With HSE06, we obtain for a (0001) film of MnPt2Ni9 (about 12 Å thick ({111} on the underlying cubic axes)) a N(E) within ~0.2 eV of EF of 0.253 states/eV per atom, a spin polarization ratio near the Fermi energy of -11.57 % and a highest spin magnetic moment among all atomic sites of 3.917 Bohr magnetons.